With LDA, we obtain for Fe₃NiGa₁₂ (Amm2, orthorhombic) (remark: doubtful: it includes the strain energy of another functional's geometry) an energy of mixing ΔE_mix (reference states: NiGa₃ and FeGa₃, both in space group P42/mnm) of 0.846 meV/atom.

Calculations on FeNi₃Ga₁₂ (Amm2, orthorhombic) with HSE06 (remark: doubtful: it includes the strain energy of another functional's geometry) yield an energy of mixing ΔE_mix (reference states: NiGa₃ and FeGa₃, both in space group P42/mnm) of -7.154 meV/atom.